crystal & symmetry & case & method & remark & result \\
\hline
Mg$_{4}$HgCd$_{4}$S$_{9}$ (magnesium mercury cadmium sulfide) & P3m1 & (11$\bar{2}$1) facet & r2SCAN meta-GGA & - & surface energy 0.56 J/m² \\
CaAs2O6 & P-31m & - & DD-r2SCANH with spin-orbit coupling & - & calculated bandgap 7.34 eV \\
Mg$_{3}$MnO$_{4}$ (magnesium manganese oxide) & R$\bar{3}$m & temperature: 300, mass of: Mn, mass: 24.3 & Boltzmann equation in r2SCAN+U, with Mn's mass set to 24.3 & without scattering by spins & lattice thermal conductivity along the b axis at 300 K (BTE, r2SCAN+U) with the atomic mass of one element modified 29.44 W/m·K; phonon thermal conductivity in the c direction at 300 K from the BTE with r2SCAN+U force constants and an artificial mass for one element 27.27 W/m·K \\
BaSrPH & P2$_{1}$/c & - & a fit to the RPA's screening (on r2SCAN's bands) & - & reciprocal screening length 1.17 Å⁻¹ \\
AuVO$_{3}$ (gold vanadium oxide) & Pm$\bar{3}$m & - & r2SCAN meta-GGA & - & bulk modulus B 225 GPa \\
Na3Li3As2 & P21/m & - & Boltzmann equation in r2SCAN & - & proportion of κ$_{L}$ due to wave-like phonon tunnelling at 300 K (Boltzmann equation, r2SCAN) 22.00 %; ratio of maximum to minimum directional lattice thermal conductivity at 300 K from the Boltzmann transport equation with the r2SCAN functional 1.46; lowest directional κ$_{L}$ at 300 K (r2SCAN, phonon BTE) 1.16 W/m·K; average relative linewidth ⟨Γ/ω⟩ at 300 K from the r2SCAN phonon Boltzmann equation 4.40 %; r2SCAN direction-averaged lattice thermal conductivity κ$_{L}$ at 300 K 1.4 W/m·K \\
CsCaLaNi$_{6}$P$_{6}$ & P4/nmm & - & r2SCAN meta-GGA & - & magnetic moment 0.00 μ_B/atom \\
Sb$_{2}$As & P$\bar{3}$m1 & - & r2SCAN+rVV10 & - & transport spin polarisation P$_{t}$ (negative for minority spin) 0.00 %; root-mean-square band velocity at E$_{F}$ 15.86 10⁵ m/s; smallest principal plasma frequency 10.47 eV; product of bulk resistivity and electron mean free path 7.1 10⁻¹⁶ Ω m²; ρλ along the best axis 7.1 10⁻¹⁶ Ω m²; resistivity × electron MFP, worst axis 7.1 10⁻¹⁶ Ω m² \\
Zr$_{3}$N$_{2}$ (zirconium nitride) & Immm & - & r2SCAN meta-GGA & - & crystallographic density D$_{x}$ 6.84 g/cc; decomposition energy ΔE$_{d}$ (compound minus competing phases) 9 meV per atom; cohesive energy of the solid 6.93 eV atom⁻¹; D(E$_{F}$) 0.39 per eV per atom \\
Ti$_{2}$Ta$_{2}$O$_{9}$ (titanium tantalum oxide) & C2/m & - & r2SCAN meta-GGA & - & E$_{f}$ -3.17 eV atom⁻¹ \\
MgRuB$_{4}$ (magnesium ruthenium boride) & Pbam & - & Meep, on r2SCAN & - & polarization extinction ratio (PER) of the wire grid at 248 nm 34.7 dB; pass-axis transmittance of the wire grid at 248 nm 44 % \\
Sr2HoMoO6 & P21/c & - & r2SCAN+U & - & bulk modulus B 150 GPa \\
K$_{3}$Na$_{2}$LiAsP$_{17}$ & P1 & - & r2SCAN meta-GGA & - & E$_{f}$ -0.38 eV atom⁻¹ \\
CdAs$_{2}$ (cadmium arsenide) & I4$_{1}$22 & temperature: 300 & Boltzmann equation in r2SCAN+rVV10 & - & Tr(κ$_{L}$)/3 at 300 K from DFT (r2SCAN) and the Boltzmann transport equation 3.53 W/m·K; lowest directional κ$_{L}$ at 300 K (r2SCAN, phonon BTE) 2.67 W/m·K; ratio of maximum to minimum directional lattice thermal conductivity at 300 K from the Boltzmann transport equation with the r2SCAN functional 1.98; average relative linewidth ⟨Γ/ω⟩ at 300 K from the r2SCAN phonon Boltzmann equation 1.84 %; proportion of κ$_{L}$ due to wave-like phonon tunnelling at 300 K (Boltzmann equation, r2SCAN) 2.58 % \\
Li$_{16}$Cu$_{32}$GaGe$_{3}$Si$_{12}$ & I4mm & - & r2SCAN meta-GGA & - & width of the photon-energy interval showing hyperbolic behaviour 0.00 eV; C*$_{ab}$ 24; color coordinate L* 65; colour coordinate a* 21; yellowness (b*) -11; smallest principal value of ħω_p 4.67 eV \\
NaCuO$_{2}$ (sodium copper oxide) & C2/m & - & r2SCAN+U & - & highest Γ-point phonon frequency without LO–TO splitting 677 cm^-1; strongest IR peak intensity normalized to the sum of all IR intensities 72 %; integrated intensity of the strongest infrared band 1172 km/mol per formula unit; volume-normalised total infrared band strength 35.87 km/mol per Å³; strongest IR peak wavenumber 601 cm^-1 \\
Ba4Al4Ge3Si & Pmm2 & - & r2SCAN+rVV10 & - & E$_{f}$ -0.47 eV atom⁻¹ \\
ScWB$_{4}$ (scandium tungsten boride) & Pbam & H interstitial & r2SCAN meta-GGA & may include the filling of a band & binding energy for single-H insertion -1.17 eV \\
Tl$_{2}$MoS$_{4}$ (thallium molybdenum sulfide) & Pnma & - & r2SCAN+rVV10 & - & shear modulus of elasticity 8 GPa; modulus of elasticity 22 GPa \\
Li$_{2}$Ni$_{9}$Si$_{3}$O$_{16}$ & Cm & - & HSE06 hybrid DFT & - & calculated minimum direct band gap 4.44 eV \\
CuPdTe$_{2}$ (copper palladium telluride) & P$\bar{3}$m1 & (0001) facet & DFT (PBEsol) & - & surface energy 0.44 J/m² \\
PtAg$_{2}$H$_{2}$ (platinum silver hydride) & Cmcm & - & r2SCAN+rVV10 & - & bulk modulus B 78 GPa \\
RbTeO$_{3}$ (20$\bar{1}$) & C2/c & - & r2SCAN meta-GGA & - & surface energy 0.37 J/m² \\
TlYTe$_{4}$ (thallium yttrium telluride) & P4/nmm & (111) facet & r2SCAN+rVV10 & - & work function 4.44 eV \\
CoRu3Sb9Te3 & R3 & (10-11) surface, no spin & r2SCAN meta-GGA & may be polar & surface energy 0.95 J/m² \\
HfZr2TiO8 & P21 & - & r2SCAN meta-GGA & - & r2SCAN-calculated ε$_{inf}$ 5.25 \\
YZr$_{2}$Co$_{2}$NiSb$_{3}$ & P3m1 & - & HSE06 hybrid DFT & - & calculated bandgap 0.84 eV \\
alpha-Bi$_{2}$Ti$_{4}$O$_{11}$ & - & - & HSE06, on the structure from r2SCAN+rVV10 & - & ε$_{∞}$ (HSE06) 5.52 \\
ThHf3Zr4TeS23 & Pm & - & r2SCAN+rVV10 & - & crystallographic density D$_{x}$ 4.77 g/cc; decomposition energy ΔE$_{d}$ (compound minus competing phases) 49 meV per atom; cohesive energy of the solid 5.28 eV atom⁻¹ \\
La3AlTe6 & Cmc21 & temperature: 300 & derived from AMSET without the carriers' screening of phonons (r2SCAN's bands fitted to HSE06's, with spin-orbit coupling), and from the phonons' Boltzmann equation (r2SCAN) & - & p-type zT_max at 900 K with κ$_{lat}$ extrapolated from 300 K 0.5 \\
La2MnHfO6 & P21/c & - & r2SCAN+U & - & mean atomic volume 13.7 Å³ per atom \\
YB$_{4}$ (yttrium boride) & P4/mbm & (221) facet, alt. termination & r2SCAN meta-GGA & - & surface energy 2.06 J/m² \\